Simulation summary

formula & symmetry & case & method & remark & result \\
\hline
4H-SiC & P63mc & C on Si's site next to a vacancy of Si, 4H polytype, charge -2, spin 1, on the hexagonal site of Si and the quasi-cubic site of Si, about C1 symmetry, nucleus: Si with 4 C at 1.82 to 1.91 Å, 3.78 Å from the atom with the most spin & DD-PBE0 on HSE06 geometries & - & net spin within the atom's Voronoi cell 0.007 electrons \\
β-Si3N4 & - & substitutional titanium on the silicon site next to a nitrogen vacancy defect (TiSi–VN), charge -3, spin 1, on the N site with 3 Si at a mean 1.74 Å, about Cs symmetry, nucleus: Si with 4 N at 1.65 to 1.76 Å, 3.31 Å from the atom with the most spin, mean of 2 alike & HSE06 hybrid DFT & the ground state is unsure & net spin within the atom's Voronoi cell 0.011 electrons; s-projected spin magnetization within the atom's PAW sphere 0.005 electrons; l = 1 component of the spin population in the atom's PAW sphere 0.005 electrons; d contribution to the site's PAW-sphere spin magnetisation 0.002 electrons \\
diamond cubic Si & Fd-3m & Ge on Si's site next to Zn on Si's site, charge -1, spin 1/2, about Cs symmetry, nucleus: Si with 4 Si at 2.36 Å, 5.91 Å from the atom with the most spin, mean of 2 alike & r2SCAN on HSE06 geometries & sensitive to the k-mesh & net spin within the atom's Voronoi cell 0.014 electrons \\
monoclinic HfO2 & P21/c & In on Hf's site next to a vacancy of O, charge +2, spin 1/2, on the O site with 3 Hf at a mean 2.08 Å, about C1 symmetry, nucleus: Hf with 7 O at 2.06 to 2.24 Å, 3.38 Å from the atom with the most spin & HSE06 hybrid DFT & - & net spin within the atom's Voronoi cell -0.003 electrons; d contribution to the site's PAW-sphere spin magnetisation -0.003 electrons \\
α-quartz SiO2 & P3221 & N on O's site next to interstitial F, charge -1, spin 1/2, about C1 symmetry, nucleus: Si with 3 O at 1.66 to 1.72 Å, 1 F at 1.72 Å and 1 N at 1.73 Å, 1.73 Å from the atom with the most spin & PBEsol on HSE06 geometries & - & net spin within the atom's Voronoi cell -0.008 electrons \\